Computed values

Calculations on Sn8Ni3 (P4/mmm) with r2SCAN yield a volume of 21.7 Å³/atom.